First-principles data

According to r2SCAN meta-GGA, a free-standing (0001) nanofilm (thickness 1.1 nm) of niobium silicide (NbSi₂) (space group P6₂22) (5-atomic-layer film with current flowing along [11-20] at 300 K) (remark: not checked against measurements) has a ballistic conductance per width of 8.22 G₀/nm, a ballistic conductance per cross-sectional area of 0.580 ×10¹⁵ S/m², a ratio to the bulk's ballistic conductance per area of 1.62 and a ratio to the bulk's conductivity (at the same constant relaxation time) of 1.09.
At the r2SCAN meta-GGA level, interstitial H in the near-interface region of the Al₂O₃/Al₀.₂₅Ga₀.₇₅N(0001) system (Al₂O₃/Al₀.₂₅Ga₀.₇₅N(000-1) (N face) interface 2, 0.9 Å into the Al₀.₂₅Ga₀.₇₅N, 1 N bonded at q = +1, 2 Al bonded at q = -1) (remark: one site in one model; one charge is only metastable; the H stays a proton, with its electrons on the stack's own atoms; the same calculation in HSE06 missed its lab check) shows a transition level above valence band of Al0.25Ga0.75N (+1/0) of 4.02 eV.